Computed values

TaWMo2C4 (Pmm2) by PBEsol → calculated bandgap 0.00 eV
InAuCu<sub>2</sub>Sn<sub>8</sub> (I4/mmm) by HSE06 → calculated bandgap 0.00 eV
MnCr<sub>2</sub>Se<sub>4</sub> (P-1), (001)-plane biaxial strain: -1% by PBEsol+DMFT → calculated bandgap 0.34 eV
AlBAs<sub>2</sub> (P-4m2), (001)-plane biaxial strain: -1.5% by r2SCAN → calculated bandgap 0.80 eV